Calculated properties

[DFT (r2SCAN)] La₃Li₄Na (P4/mmm, #123): crystal density = 3.35 g/cc, energy of cohesion = 2.36 eV/atom, total density of states (TDOS) at E_F = 0.859 per eV per atom